First-principles data

lead metastannate [C2/m]; r²SCAN+rVV10; median optical transition energy E_med 6.852 eV; E − E(Fd-3m) -88.74 meV per atom
CaHfSe3 [Amm2]; r²SCAN; median optical transition energy E_med 3.562 eV
K2NaYCl6 [R-3], ε_biax = +1.5% in the (0001) plane; r²SCAN; median optical transition energy E_med 10.16 eV; strain energy 1.306 meV per atom; average of the two in-plane principal stresses (tension taken as positive) 0.583 GPa
ZnCN2 [R-3m]; PBEsol; median optical transition energy E_med 6.424 eV
BaSrP2O6 [Cm]; r²SCAN; median optical transition energy E_med 1.942 eV
C2H3CuClN [P21/m]; r²SCAN+D3(BJ); median optical transition energy E_med 8.548 eV
yttrium chloride [Pmmn]; LDA; median optical transition energy E_med 7.875 eV
AgSnTlS3 [Cmcm], ε_biax = +1.6% in the (001) plane; MS-B86bl; median optical transition energy E_med 3.405 eV; strain energy 1.853 meV per atom; average of the two in-plane principal stresses (tension taken as positive) 0.811 GPa
MgAg2GeSe4 [C2]; r²SCAN+rVV10; median optical transition energy E_med 4.767 eV
double perovskite Ba2ZnMoO6; PBEsol; median optical transition energy E_med 7.018 eV
sodium hydrogen sulfide [P4/nmm]; HSE06+BSE; median optical transition energy E_med 6.354 eV
PbMg2Cl6 [P-31m], +2.25% shear strain between [1-100] and [11-20]; BEEF-vdW; median optical transition energy E_med 9.007 eV; strain energy 0.675 meV per atom; τ 0.364 GPa